DFT results

Within DD-RSH-CAM, C on S's site in wurtzite CdS in P63mc (remark: a charge may not be stable) is found to have a transition level above valence band (-1/-2) of 2.52 eV and a transition level below conduction band (-1/-2) of 0.29 eV. Within transition-state theory on r²SCAN+rVV10, the reaction Ru(tmm)(CO)3 → Ru(tmm)(CO)2* + CO* (Ru(tmm)(CO)3 = tricarbonyl(trimethylenemethane)ruthenium) at a full inhibitor layer of acetic acid (bound by AcOH → C2H3O* + O* + ½ H2; 3.9 per nm²), less one molecule per cell, on clean (110) facet of Mo (cell footprint 1.54 nm², gas pressure set to 10 Pa) (remark: not checked against measurements; from a constrained structure, not a true saddle; the inhibitors move aside, over an unknown barrier; the top may be a constrained point on the way into the layer; with estimated vibrations) is found to have a log10 of the prefactor of the reaction from the adsorbed state in s⁻¹ (250 °C) of 13.1 and a log10 of the rate constant of the reaction from the adsorbed state in s⁻¹ (250 °C) of -0.6. In/Lu co-substituted wurtzite AlN with cation-site fractions of 4.17% In and 4.17% Lu (fully relaxed, single Al$_{44}$In$_2$Lu$_2$N$_{48}$ SQS) was studied in PBEsol (remark: the same calculation in r2SCAN+rVV10 missed its lab check), where its optical permittivity perpendicular to c equals 4.78 and its optical permittivity along c equals 5.01. Within PBEsol, the copper self-interstitial in Al$_3$Cu$_2$ in P$\bar{3}$m1, no. 164 (remark: the same calculation in r2SCAN missed its lab check on diffusion in compounds) is found to have a migration barrier (in the basal plane) of 1.17 eV and an activation energy of diffusion, formation plus migration (in the basal plane, stoichiometric crystal at 300 °C) of 1.52 eV. Within ωB97M-V/SMD//B3LYP-D4, Si–O bond cleavage in SiF$_3$-OB(OH)$_3$⁻ (borosilicate glass cluster model) by H$_3$PO$_4$ in aqueous solution (explicit solvation by 3 further H2O, 1 mol dm⁻³ etchant, by an associative mechanism) (remark: this method missed its lab check; the change with temperature is unreliable) is found to have a Gibbs energy barrier at 80 °C (largest rise from the reactants or any minimum reached first) of 39.3 kJ/mol, a log10 of the Eyring rate per bond in s⁻¹ (80 °C, 1 mol/L of etchant) of 7.1, a Gibbs energy barrier at 160 °C (largest rise from the reactants or any minimum reached first) of 59.1 kJ/mol and a log10 of the Eyring rate per bond in s⁻¹ (160 °C, 1 mol/L of etchant) of 5.8. Within PBE0-D3(BJ), gaseous Ru(CO)4(thf) (thf: tetrahydrofuran) is found to have a dipole moment of 6.05 D, a HOMO energy of -6.16 eV, a calculated HOMO-LUMO gap of 4.39 eV, a zero-point energy of 399.0 kJ/mol, a standard entropy at 298 K of 538 J/(mol K) and a harmonic wavenumber of the strongest infrared band of 2052 cm-1. Within LDA, antipolar orthorhombic Pbca Hf$_{0.5}$Zr$_{0.5}$O$_2$ with a lead cation fraction of 9.38% and a compensating oxygen-vacancy concentration of 4.69% of O sites (fully relaxed, single Zr$_{15}$Hf$_{14}$Pb$_3$O$_{61}$ SQS) (remark: not checked against measurements) is found to have an energy relative to the polar Pca21 phase of -11.9 meV per formula unit. Within RPBE ΔSCF on r²SCAN+rVV10 geometries, a Si atom (bonded to O and 3 C) of intact adsorbed SiMe3(OMe) on bare NiSi(010), in the setting Pnma, whose b is the shortest axis (coverage 0.89 per nm²) (remark: its lab check passed, but had no case like this; the thin slab distorts; the surface is metastable, as it has a lower form; the hole is probably overscreened in this small cell) is found to have a core-level Si 2p3/2 binding energy (from the Fermi level, calibrated to one measured line) of 102.09 eV and a core-level Si 2p3/2 binding-energy shift (relative to the substrate's own line) of 2.41 eV. One NO molecule in hybrid organosilica glass (SiCOH) with CH$_2$ substituted for one in four bridging oxygens (simulation cell Si$_{32}$C$_{16}$O$_{48}$H$_{32}$) was studied in PBE0-D3(BJ) on r²SCAN+rVV10 geometries (remark: not checked against measurements; the glass is a bond-switching model; the search can miss sites where the gas takes an electron or reacts; in some cells a lower site may be missing), where its barrier to diffusion (highest point of the easiest path through the glass, relative to the lowest site, median over 5 cells) equals 0.74 eV. the gas-phase reaction GaCl2(OSiMe3) → GaCl2 + OSiMe3 was studied in ωB97M(2)//PBE0-D3(BJ) (remark: not checked against measurements), where its bond dissociation enthalpy at 298 K equals 441.1 kJ/mol. Within RPBE//rev-vdW-DF2, the reaction Al(EtCp)Cl* → Al(EtCp)* + Cl* on Al/Ir-terminated IrAl(110) (remark: this method puts whole depositions too far uphill) is found to have a reaction energy (each species adsorbed separately) of 0.15 eV. An O atom (bonded to 2 Ga and 1 Zn at 1.86 to 1.90 Å) in amorphous mixed oxide of indium, gallium and zinc in the atomic proportions 1:3:2 (no defects, quench #3) was studied in r²SCAN with semicore states (remark: such values missed their lab check; a learned potential made the glass), where its quadrupole coupling C_Q of ¹⁷O equals 6.17 MHz.